Calculated properties

## Ga2Cu4ZrSc (#187)
r²SCAN results
lattice constant a: 4.182 Å
lattice constant c: 7.988 Å
density: 7.271 g/cm³
mean distance to the nearest neighbour: 2.554 Å
shortest distance between two atoms: 2.484 Å

## Ga2In4PAs5 (#1)
r²SCAN results
lattice constant a: 4.183 Å
lattice constant b: 8.351 Å
lattice constant c: 9.415 Å